DFT results

Compound	Case	Functional	Remark	Lower principal in-plane strain from the bulk's lattice (positive if tensile) [%]	Higher principal in-plane strain from the bulk's lattice (positive if tensile) [%]	Energy gained by relaxing the in-plane lattice [meV per cation]
unsupported (100) nanosheet comprising 8 cationic layers of orthorhombic Pca21-Hf0.5Zr0.5O2	polar c axis, alternating Hf and Zr planes, relaxed in-plane lattice parameters, as-cut areas used, clean surfaces labeled by the as-cut polarization	r2SCAN+rVV10	not checked against measurements; the film left that phase as it relaxed, and what it became depends on the search	-5.54	7.18	70.7